Calculated properties

DFT-r2SCAN run on AgAu5Bi in P4/mmm finished: average QTAIM atomic volume of Ag = 15.1 Å³, average QTAIM atomic volume of Au = 20.3 Å³, average QTAIM atomic volume of Bi = 25.9 Å³